| formula | system | method | remark | ¹⁷O quadrupole coupling C_Q (eQV_zz/h) [MHz] | quadrupole asymmetry parameter η |
|---|---|---|---|---|---|
| InGaZnO₄ in a low-density amorphous state at 4.75 g/cm³ | O atom (neighbours Ga at 1.82 Å (which has 4 O), Zn at 1.98 Å (4 O), In at 2.04 Å (5 O); 2.95 Å from the defect) at interstitial H (charge -1; as H on metal; nearest metals In at 1.8 Å, Ga at 2.8 Å, In at 3.1 Å, In at 3.1 Å and Zn at 3.2 Å) | r²SCAN | such values missed their lab check; a learned potential made the glass; usually not the lowest form at this charge | 3.90 | 0.85 |